{"formula": "diamond cubic Si", "sg": "Fd-3m", "case": "vacancy of Si next to interstitial Li, charge +1, spin 1, about Cs symmetry, nucleus: Si with 4 Si at 2.35 to 2.36 Å, 3.66 Å from the atom with the most spin, mean of 2 alike", "xc": "PBEsol on HSE06 geometries", "net spin on the atom (in its Voronoi cell) [electrons]": 0.032}
{"formula": "monoclinic HfO2", "case": "complex formed by Hf-site Al and a F interstitial defect (Al_Hf–F_i), charge -1, spin 1/2, about C1 symmetry, nucleus: F with 3 Hf at 2.12 to 2.66 Å and 3 O at 2.36 to 2.42 Å, part of the defect, 2.36 Å from the atom with the most spin", "xc": "PBEsol on HSE06 geometries", "remark": "this charge is never the stable one", "net spin on the atom (in its Voronoi cell) [electrons]": 0.002}
{"formula": "4H-SiC", "case": "complex formed by C-site F and Si-site P (F_C–P_Si), 4H polytype, charge +1, spin 1/2, on the hexagonal site of Si and the quasi-cubic site of C, about C1 symmetry, nucleus: Si with 4 C at 1.88 to 1.90 Å, 2.96 Å from the atom with the most spin", "xc": "DFT-HSE06", "net spin on the atom (in its Voronoi cell) [electrons]": 0.026, "net s spin on the atom (in its PAW sphere) [electrons]": 0.003, "net p spin on the atom (in its PAW sphere) [electrons]": 0.004, "net d spin on the atom (in its PAW sphere) [electrons]": 0.006}
{"formula": "β-Si3N4", "case": "complex formed by Si-site C and Si-site P (C_Si–P_Si), charge 0, spin 1/2, about C1 symmetry, nucleus: Si with 4 N at 1.75 to 1.78 Å, 2.99 Å from the atom with the most spin", "xc": "DD-PBE0 on HSE06 geometries", "net spin on the atom (in its Voronoi cell) [electrons]": 0.024}
{"formula": "α-quartz SiO2", "case": "complex formed by Si-site P and a Si monovacancy (P_Si–V_Si), charge 0, spin 1/2, about C1 symmetry, nucleus: Si with 4 O at 1.60 to 1.69 Å, 2.44 Å from the atom with the most spin", "xc": "PBEsol on HSE06 geometries", "net spin on the atom (in its Voronoi cell) [electrons]": 0.008}